Simulation summary

[PBEsol] interstitial C in a heterostructure of monoclinic HfO2(010) between TiN(001) electrodes carrying 7.5 extra O per square nanometre, 0.7 Å from the electrode's outer plane at interface 1, 9.4×10¹³ per cm² (remark: one site in one model): number of Bader electrons that the electrode gains from the defect = 0.69, Bader charge of the C atom = 0.84 e
[HSE06] N at O's lattice site in an m-HfO2(010) stack between Mo(110) electrodes, 4.4 Å from the electrode's outer plane at interface 1, in the monoclinic HfO2, at a site bonded to 3 Hf, 9.4×10¹³ per cm² (remark: one site in one model): number of Bader electrons that the electrode gains from the defect = -0.27, length of the N atom's shortest bond, to Hf = 1.970 Å, Bader charge of the N atom = -1.68 e